Simulation summary

Crystal & Symmetry & Functional & Remark & net magnetic moment μ [μB/atom] \\
\hline
rutile MnF2 & #136 & r²SCAN & in its own antiferromagnetic order & 0.00 \\
Ni3Si & Pm-3m & optB88-vdW & - & 0.00 \\
lacunar spinel Nb4GaS8 & - & AM05 & - & 0.00 \\
hexagonal GaTi2 & #194 & vdW-DF2 & - & 0.00 \\
fluorite-type TiH2 & - & revPBE+D3 & - & 0.00 \\
Mn5Si3O12 garnet & - & HSE06+D3 & D3 may have made this false & 1.15 \\
chalcopyrite MnGeP2 & - & r2SCAN+D3 & D3 may have made this false; in its own antiferromagnetic order & 0.00 \\
monoclinic W3Eu2O12 & #15 & PBE+D3 & D3 may have made this false & 0.71 \\